DFT results

According to r2SCAN, Ni2 Si4 Sr1 Y1 (#38) has an interband ε2 (3 eV) of 12 and an interband ε2 (5 eV) of 9.0.